Calculated properties

1. HHgCl3 (P-1): r²SCAN+D3(BJ) theoretical band gap 3.40 eV
2. PbSiN2 (I-42d), on the lattice of CaSiN2: DFT (PBEsol) theoretical smallest direct gap 0.969 eV
3. H4SnNCl3 (R3): GAM formation energy -0.80 eV per atom
4. In2Ga2AlAs3P2 (Cm, no. 8): r2SCAN meta-GGA formation energy -0.46 eV per atom
5. AgNCO (P2_1/m, no. 11), -1.5% uniaxial strain along [100]: HSE06+D3 theoretical band gap 4.46 eV
6. LiZnCl3 (Cmc2_1, no. 36): DFT-LDA volume 19.0 Å³ per atom
7. L12 Ni3Fe (Pm-3m): optB88-vdW net magnetic moment 1.15 μB per atom [experiment: saturation moment per atom = 1.2 μB (Cu3Au type, ordered, approximate)]
8. TiNbCN (Pmm2, no. 25): r2SCAN meta-GGA formation energy -0.82 eV per atom
9. Cs2SF4Cl2 (I4/m, no. 87): r2SCAN meta-GGA formation energy -1.89 eV per atom
10. Mo2O3 (R-3c, no. 167), +1.5% uniaxial strain along [11-20], other dimensions held: HSE12s density of states within about 0.2 eV of the Fermi level 0.113 states/eV per atom
11. InSbS3 (C2/m): v2-sregTM theoretical band gap 1.22 eV
12. HfZrCTe (P6_3mc, no. 186): DFT (PBEsol) elastic constant C33 286.5 GPa, elastic constant C44 124.1 GPa, Poisson's ratio (Hill average) 0.222, longitudinal speed of sound in a polycrystal 5.446 km/s, transverse speed of sound in a polycrystal 3.256 km/s, elastic Debye temperature 414.4 K